Computed values

compound & symmetry & system & method & remark & result \\
\hline
wurtzite gallium nitride & No. 186 & nearest-neighbor $\mathrm{V_{N}}$–$\mathrm{Sc_{Ga}}$ pair, charge -1, spin 1, about Cs symmetry, nucleus: Ga with 4 N at 1.92 to 1.95 Å, 5.42 Å from the atom with the most spin, mean of 2 alike & DFT-HSE06 & the ground state is unsure; the isotropic part lacks core polarization & smallest-magnitude principal value of the ⁶⁹Ga hyperfine tensor 34.1 MHz; ⁶⁹Ga principal hyperfine coupling constant (second largest in magnitude) 34.3 MHz; largest-magnitude principal value of the ⁶⁹Ga hyperfine tensor 40.1 MHz \\
Mo (molybdenum) & No. 229 & cleavage along a (100) plane doped with Y at Mo sites, 2.52 Y per nm² or 1 per 4 primitive cells of the plane, neutral cell, cut between atomic planes 1.58 Å apart, with Y on the relaxed surface after cleaving & DFT-r2SCAN & r2SCAN probably overstates the clean faces' magnetism & Bader charge on Y 1.39 e; closest Y-Mo contact 3.063 Å; vertical position of Y with respect to the outermost host atom (positive outward) 0.75 Å \\
TiSi2 & Fddd & interstitial I, most stable site, I takes a site of Si and pushes that atom out, I next to 5 Ti and 10 Si, host Si displaced off the lattice sites, I taken from I2 gas & RPBE on rescaled r2SCAN geometries & not checked against measurements; the small cell strains the interstitial, raising its energy & E$_{sol}$ (no ZPE) 5.05 eV; impurity solution energy after r2SCAN zero-point correction 5.08 eV \\
amorphous oxide with a metal composition of In:Ga:Zn = 3:1:1 & - & O atom (bonded to 3 In and 1 Ga; 3.33 Å from the defect) at interstitial H (charge +1; as a hydroxyl; nearest metals Zn at 2.4 Å, Zn at 2.4 Å, In at 2.7 Å, In at 2.9 Å and Ga at 3.0 Å) & LAK on r2SCAN geometries & such values missed their lab check; a learned potential made the glass & ¹⁷O NMR quadrupolar coupling parameter C_Q -2.88 MHz \\
Ru(C$_{2}$H$_{5}$)Cl(CO)$_{3}$* → Ru(C$_{2}$H$_{4}$)Cl(CO)$_{3}$* + H* on Al/Ru-terminated RuAl(110) & - & - & optB88-vdW//rev-vdW-DF2 & this method puts whole depositions too far uphill; a ligand is bound by another atom than usual & Δ$_{r}$E for separately adsorbed species -0.31 eV \\
Si (001) 2x1 (clean surface) & - & reaction AlCl3(g) → AlCl2* + Cl* (dissociative adsorption; the two halves go to the two atoms of one dimer) at whichever two nearby dimer atoms give the lowest path (bare Si and bare Si), 2.36 nm² cell & r2SCAN+rVV10 & - & Δμ$_{z}$ (outward), adsorbed-product state minus pre-step surface -0.24 e Å \\
O-vacancy defect near the interface of an amorphous La$_{2}$O$_{3}$ film on amorphous HfO$_{2}$ & - & 5.8 Å into the amorphous La2O3 from interface 2, at a site bonded to 4 La, Fermi level at the VBM of amorphous La2O3, against O2 molecules & HISS & one site in one model; includes a wider rearrangement of the stack; not converged with the cell's size; a lower structure may be missing; not checked against measurements & ΔH$_{f}$ (q = +2) -1.62 eV \\
CuPd & No. 221 & (111)-oriented surface, 15.5 Å slab, relaxed in the 1×1 cell, cut between atomic planes 0.86 Å apart, with Cu outermost on one side and Pd on the other, on the side cut with Cu outermost, for the outermost Cu atom & DFT-r2SCAN & - & outward relaxation relative to the bulk-terminated position -0.17 Å; lateral atomic relaxation from the bulk-truncated position 0.00 Å; partial charge from Bader analysis 0.20 e; closest Cu-Pd contact 2.46 Å \\
H$_{3}$PO$_{4}$-mediated Ti–O bond scission in the TiO$_{2}$ model cluster Ti(OH)$_{2}$F-OTi(OH)$_{3}$ in water & - & 3 further explicit waters, etchant at 1 mol/L, a path on which the metal first binds the new group & r2SCAN-D4/SMD//B3LYP-D4 & this method missed its lab check; the vibrations don't confirm a saddle; the metal has fewer neighbors than in many solids, so may react far more easily than its film; the metal may hold too few waters; ωB97M-V's barriers on metals are below measured ones; forms with a further bridge, which can be much lower, were left out & free energy of activation ΔG$_{act}$ (25 °C, max. rise from reactants or any prior minimum) 46.1 kJ/mol; log10(k$_{Eyring}$/s⁻¹) per bond at 25 °C with 1 mol/L etchant 4.7 \\
layered hexagonal (held flat) Al0.67Sc0.33N with Ca on 8.33% of the cation sites and Ti on 8.33% of the cation sites & - & stress-free, one quasi-random Al24Sc16Ti4Ca4N48 cell & r2SCAN+rVV10 & - & ECN(Ca) 4.9; average bond length l$_{av}$ of Ca 2.269 Å; ECN(N) 4.4; average bond length l$_{av}$ of N 2.040 Å \\
reaction Ru(CH3)Cp(CO)2* → Ru(cyclo[CCHCHCHCH])(CH3)(CO)2* + H* on Ru(0001) precovered with 10.1 H per nm² & - & 1.59 nm² cell & r2SCAN+rVV10//rev-vdW-DF2 & the same calculation in rev-vdW-DF2 missed its lab check on clean surfaces' barriers; the search may have missed a lower arrangement of the layer & intrinsic activation energy of the surface step, from the adsorbed reactant 0.44 eV; energy of the activated complex relative to the reactant in the gas phase -2.53 eV; change in transition-state energy from the clean surface, with both energies relative to the gas 0.62 eV \\
amorphous HfO2 on amorphous SiO2 & - & O atom (bonded to 3 Hf at 2.03 to 2.11 Å; 2.5 Å from the defect's centre; 3.4 Å into the amorphous HfO2 from the interface) at interstitial O (charge -2; 2.8 Å into the amorphous HfO2 from the interface) in a stack & PBEsol ΔSCF on HSE06 geometries & atoms' shifts narrowly missed their lab check; one small model of the interface; includes a wider rearrangement of the stack; atoms move off their sites & O 1s BE shift (reference: mean peak position inside the amorphous HfO$_{2}$, defect absent) -0.56 eV; O 1s initial-state shift with respect to the average binding energy in the interior of the amorphous HfO$_{2}$ without the defect -0.60 eV; total minus initial-state O 1s BE shift, both measured from the mean line inside the amorphous HfO$_{2}$ with the defect absent 0.04 eV \\
hydroxylated m-HfO$_{2}$($\bar{1}$11) surface (OH coverage: 2.3 nm⁻² terminal, 2.3 nm⁻² bridging) & - & band of the Hf-Cl stretch of Cl bonded to Hf (mixed with the skeletal bend at Hf bonded to two Cl and three O; 2 modes per cell) at the reacting site before the step (O)2HfCl2* + H2O → (O)2HfCl(OH)* + HCl (earlier: HfCl4 binds at O-H and loses Cl as HCl, then the grafted group loses Cl as HCl to another O-H), 1.3 nm² cell & r2SCAN+rVV10 & not checked against measurements; less sure, as it couples to atoms that were held & IR intensity per cell from the dynamic dipole normal to the surface 38 km/mol \\
Si dangling bond (backed by two Si and one Ge) with added Cl near the interface of HfO2/SiO2 on Si0.5Ge0.5(001) strained to Si & - & 0.6 Å into the Si0.5Ge0.5 from interface 1, the upper (001) face of Si0.5Ge0.5 against SiO2 & HISS & one site in one model; the site was built around H, so may be tight; a lower structure may be missing; not checked against measurements & binding energy of Cl relative to a free Cl atom (positive if bound), charge state 0 before and after binding 4.07 eV; binding energy relative to an isolated Cl atom (positive if bound) with the Fermi level at the valence band maximum of Si$_{0.5}$Ge$_{0.5}$ 4.07 eV; chlorine binding energy referenced to the isolated atom (Fermi energy at the center of the Si$_{0.5}$Ge$_{0.5}$ bandgap, positive if favorable) 4.07 eV; Cl removal energy referenced to the free atom at E$_{F}$ = E$_{v}$ + E$_{g}$ of Si$_{0.5}$Ge$_{0.5}$ (positive if bound) 3.70 eV \\
6-atom Al cluster on β-Si$_{3}$N$_{4}$(10$\bar{1}$0) with 4.5 NH$_{2}$ and 4.5 NH per nm² & - & lowest form found, unreacted with the surface & DFT-PBEsol & the same calculation in r2SCAN+rVV10 missed its lab check; may include a change of the surface itself; a cluster changed between flat and heaped in this method; the flat form isn't level & E$_{b}$ = [n E$_{adatom}$/slab − E$_{cluster}$/slab − (n − 1) E$_{slab}$]/n 1.33 eV; E$_{detach}$ (one atom to an isolated adatom) 2.02 eV \\
amorphous oxide with a metal composition of In:Ga:Zn = 2:3:1 & - & H atom (neighbours In at 1.96 Å (which has 5 O), In at 2.02 Å (4 O); nearest O at 2.55 and 2.64 Å) at interstitial H (charge -1; as H on metal; nearest metals In at 2.0 Å, In at 2.0 Å, Ga at 2.6 Å, Zn at 3.2 Å and In at 3.3 Å) & HSE06 on r2SCAN geometries & such values missed their lab check, which had only other elements; a learned potential made the glass; usually not the lowest form at this charge & ²H C_Q 0.048 MHz; quadrupolar asymmetry parameter η$_{Q}$ 0.13 \\
Pd monomer at an A step (square microfacet) on Ti(0001) & - & - & r2SCAN+rVV10 & - & energy change on moving from the terrace to the foot of the step -0.653 eV \\
monoclinic gallium oxide & - & nearest-neighbor $\mathrm{V_{Ga}}$–$\mathrm{Ca_{Ga}}$ pair, charge -1, spin 1/2, on the Ga site with 4 O at a mean 1.84 Å and the Ga site with 6 O at a mean 2.00 Å, about C1 symmetry, nucleus: Ga with 5 O at 1.87 to 2.05 Å, 3.85 Å from the atom with the most spin & PBEsol on HSE06 geometries & the isotropic part lacks core polarization & ⁶⁹Ga isotropic hyperfine coupling -5.05 MHz; ⁶⁹Ga anisotropic hyperfine parameter b (A∥ = a + 2b) 0.71 MHz \\
gas-phase proton-transfer reaction SiH$_{2}$ClOCH$_{3}$ + CH$_{3}$OH → SiH$_{2}$(OCH$_{3}$)$_{2}$ + HCl & - & - & transition-state theory with Eckart tunneling on r2SCAN-D4//ωB97X-D3(BJ) & the same calculation in ωB97M-V missed its lab check on rates; part of the path wasn't followed, so the barrier may be higher & log10 k at 100 °C (high-pressure limit, k in cm³ molecule⁻¹ s⁻¹) -21.0; log10 k at 200 °C (high-pressure limit, k in cm³ molecule⁻¹ s⁻¹) -19.7; log10 k at 300 °C (high-pressure limit, k in cm³ molecule⁻¹ s⁻¹) -18.8; log10 k at 400 °C (high-pressure limit, k in cm³ molecule⁻¹ s⁻¹) -18.2 \\
VN (vanadium nitride) & No. 187 & vacancy-mediated Ge diffusion, on N's site, paired with a vacancy of N & optB86b-vdW on r2SCAN geometries & not checked against measurements; a structure wasn't relaxed in its final electronic state & binding energy of the solute–vacancy pair (positive values mean binding) 0.47 eV \\
($\bar{1}$11) face of bare monoclinic ZrO$_{2}$ & - & ordered monolayer of C6H6O (R-OH → RO* + H*, R = phenyl, H* on a surface anion), 4.51 molecules per nm², 2 per cell & rev-vdW-DF2 & this kind of calculation missed its lab check & monolayer thickness (top atom of the uncoated surface to top atom of the molecules, excluding H) 4.6 Å \\
uncovered (110) surface of GeO$_{2}$ with the rutile structure & - & ordered monolayer of the amine C18H39N (R-NH2 → RNH2*, R = octadecyl) & r2SCAN+rVV10 on rev-vdW-DF2 geometries & not checked against measurements; sensitive to the slab's thickness; a small difference, which magnifies errors; at one density or more, not every molecule is bonded to the surface & incremental reaction energy per added molecule (3.74 → 4.20 nm⁻², negative if exothermic) -1.4 eV \\
wurtzite AlN with Mg on 8.33% of the cation sites and Ti on 8.33% of the cation sites & - & (0001) film at +3% biaxial strain, one quasi-random Al40Mg4Ti4N48 cell, uniform polarization reversal through the layered hexagonal structure & DFT-PBEsol & not checked against measurements & energy barrier to polarisation reversal, ΔE$_{b}$ 94.9 meV per formula unit; energy of the switched state relative to the initial state, with the dopant sites unchanged 4.8 meV per formula unit; c-axis spontaneous polarization, half the polarization change on switching 110.3 μC/cm2 \\
amorphous Ga-Zn oxide (Ga:Zn = 5:1) & - & O atom (bonded to 2 Ga and 1 Zn; 3.58 Å from the defect) at an O vacancy (charge +2; the missing O was bonded to 3 Ga; nearest metals Ga at 2.2 Å, Ga at 2.4 Å, Ga at 2.5 Å, Ga at 2.5 Å and Ga at 2.8 Å) & DFT-r2SCAN & not checked against measurements; a learned potential made the glass; includes a lasting rearrangement of the glass; without the cell's charged background, about 0.2 eV higher per unit of positive charge; with the core hole its sign may differ & O 1s XPS binding energy shift (initial-state approximation) referenced to the mean of all O sites in the defect-free film -0.25 eV; O 1s BE shift (initial state only, same atom, defective minus pristine) 0.07 eV \\